{"compound": "Ag2Cu3Al3", "space_group": "P-6m2", "method": "SevenNet-l3i5 (machine-learned potential)", "enthalpy of formation [eV atom⁻¹]": 0.04}
{"compound": "Li4AsF", "space_group": "R-3m", "method": "PBE", "enthalpy of formation [eV atom⁻¹]": -1.31}
{"compound": "In2Ga3P5", "space_group": "R3m", "method": "PBEsol", "enthalpy of formation [eV atom⁻¹]": -0.29}
{"compound": "K2AgSbBr6", "space_group": "Fm-3m", "method": "r2SCAN", "enthalpy of formation [eV atom⁻¹]": -1.25}